First-principles data

* monoclinic KSbO₂ [C2/c]: r2SCAN heat of formation -1.65 eV atom⁻¹
* cubic Cu-Hf-Ga compound Cu₂HfGa [Fm-3m]: r2SCAN heat of formation -0.29 eV atom⁻¹
* Y5CuPb3 [P63/mcm]: r2SCAN+rVV10 heat of formation -0.66 eV atom⁻¹
* cubic palladium copper antimonide (Pd₆CuSb) [Fm-3m]: r2SCAN heat of formation -0.24 eV atom⁻¹
* orthorhombic yttrium scandium oxide (YSc₂O₄) [Cmmm]: r2SCAN+rVV10 heat of formation -3.39 eV atom⁻¹
* hexagonal indium tantalum selenide (InTaSe₂) [P-6m2]: PBEsol heat of formation -0.67 eV atom⁻¹
* HoGa6 [P4/nbm]: r2SCAN heat of formation -0.33 eV atom⁻¹
* rhombohedral Ti₄CN₃ [R-3m]: r2SCAN heat of formation -1.72 eV atom⁻¹
* C15 ScAl₂: PBEsol heat of formation -0.49 eV atom⁻¹ [experiment: formation enthalpy -141.6 kJ/mol, or -0.4892 eV/atom (reaction calorimetry)]
* rhombohedral strontium bismuth oxide (Sr₄BiO₆) [R-3c]: r2SCAN heat of formation -2.46 eV atom⁻¹
* trigonal strontium cadmium chloride (SrCd₂Cl₆) [P-31m]: r2SCAN+rVV10 heat of formation -1.90 eV atom⁻¹
* cubic ytterbium (Yb) [Fm-3m], NSP calculation: r2SCAN heat of formation 0.00 eV atom⁻¹